DFT results

- monoclinic ZrO₂, pair made of a Ti-on-Zr substitution and a Ca-on-Zr substitution, charge -2, atom: Ca with 7 O at 2.22 to 2.43 Å, part of the defect: HSE06 ΔSCF on r²SCAN geometries (remark: such values missed their lab check, which had only other elements) core-level Ca 2p binding-energy shift (relative to Ca on Zr's site at charge -2) 0.27 eV
- wurtzite AlN, pair made of an O-on-N substitution and a Ca-on-Al substitution, charge 0, atom: Ca with 4 N at 2.18 to 2.92 Å and 1 O at 2.21 Å, part of the defect: HSE06 ΔSCF on r²SCAN geometries (remark: such values missed their lab check, which had only other elements) core-level Ca 2p binding-energy shift (relative to Ca on Al's site at charge -1) 1.12 eV
- corundum (Al₂O₃), pair made of a H interstitial defect and a Ca-on-Al substitution, charge 0, atom: Ca with 6 O at 2.07 to 2.37 Å, part of the defect: HSE06 ΔSCF on r²SCAN geometries (remark: such values missed their lab check, which had only other elements) core-level Ca 2p binding-energy shift (relative to Ca on Al's site at charge -1) 0.69 eV